Simulation summary

r2SCAN+rVV10 predicts that Ca4MgSn3 in I4/mcm has a volume of 29.8 Å³ per atom.

DFT-r2SCAN predicts that NaAg2GaF6 in P21/c has a volume of 12.9 Å³ per atom.